Simulation summary

HSE06 hybrid DFT predicts that a pair made of substitutional N on the As site and substitutional Te on the As site in cubic gallium monoarsenide has a total magnetic moment in charge state +1 of 0 μB.
r2SCAN meta-GGA gives the (111) surface of Co3Ga (Fm-3m) (ending in Ga over Co) a WF of 4.45 eV.
HSE06 hybrid DFT gives Na$_{3}$VOS$_{3}$ (110) (Cmc2$_{1}$) (terminated by NaS over Na, from the bulk band edges) an electron affinity χ of 3.14 eV.
r2SCAN meta-GGA gives the (001) surface of Fe2AlB2 (Cmmm) (ending in AlB2 over 2 Fe and, on the other side, ending in 2 Fe over AlB2) a surface energy averaged over both terminations of 3.22 J m⁻² and an average of the principal surface stresses (mean of both faces, tension positive) of 0.8 N/m.